Within r²SCAN, BaAs2O6 in P-31m is found to have an electron mass (in the ab plane) of 0.45 m_e and an electron mass (along c) of 0.63 m_e.
TaHPo2 in R3m was studied in r2SCAN+rVV10, where its electron mass (in the ab plane) equals 0.54 m_e and its electron mass (along c) equals 0.39 m_e.
Within r²SCAN, RuAg2F6 in P4/mnc is found to have an electron mass (in the ab plane) of 16 m_e and an electron mass (along c) of 28 m_e.
Within r2SCAN+rVV10, PuP2O6F2 in C2/m is found to have an electron mass (along a) of 8.5 m_e and an electron mass (along b) of 17 m_e.
CeFrS2 in P63/mmc was studied in r2SCAN+rVV10, where its electron mass (in the ab plane) equals 0.79 m_e and its electron mass (along c) equals 0.72 m_e.
TiInK2Cl6 in P-1 was studied in r2SCAN+U+rVV10, where its electron mass (at 16° from [11−1]) equals 2.3 m_e, its electron mass (at 12° from [1−11]) equals 5.8 m_e and its electron mass (at 10° from [1−1−1]) equals 7.0 m_e.
Within r2SCAN+rVV10, Ba2SiTe2S2 in P21/m is found to have an electron mass (at 6° from c) of 0.28 m_e, an electron mass (at 6° from the normal to the bc plane) of 0.95 m_e and an electron mass (along b) of 1.9 m_e.
Within r2SCAN+rVV10, C12H10Cl2N2 in P-1 is found to have an electron mass (along b) of 2.8 m_e and an electron mass (at 13° from c) of 43 m_e.
Within r2SCAN+rVV10, YbCs2Br4 in I4/mmm is found to have an electron mass (in the ab plane) of 0.36 m_e and an electron mass (along c) of 0.39 m_e.
C4H12AlF5N10 in Fdd2 was studied in r2SCAN+rVV10, where its electron mass (along c) equals 3.9 m_e, its electron mass (along a) equals 16 m_e and its electron mass (along b) equals 17 m_e.
RuNiTlCl6 in P312 was studied in r2SCAN+U+rVV10, where its electron mass (in the ab plane) equals 6.7 m_e and its electron mass (along c) equals 3.4 m_e.
Within r2SCAN+rVV10, Hg2PbCl6 in P-1 is found to have an electron mass (at 6° from [1−10]) of 0.69 m_e, an electron mass (at 26° from [11−1]) of 0.92 m_e and an electron mass (at 5° from [101]) of 3.3 m_e.
Within r²SCAN, Ta2LiNaSe4 in P-3m1 is found to have an electron mass (in the ab plane) of 0.70 m_e and an electron mass (along c) of 0.39 m_e.
RbCsH2Cl4 in I422 was studied in r2SCAN+rVV10, where its electron mass (in the ab plane) equals 0.47 m_e and its electron mass (along c) equals 0.42 m_e.
LaPb2NaS4 in I4/mmm was studied in r2SCAN+rVV10, where its electron mass (in the ab plane) equals 0.15 m_e and its electron mass (along c) equals 0.89 m_e.
C32H32N2 in P-1 was studied in r2SCAN+rVV10, where its electron mass (at 3° from the normal to the ac plane) equals 2.3 m_e, its electron mass (at 23° from [10−1]) equals 8.8 m_e and its electron mass (at 3° from [101]) equals 16 m_e.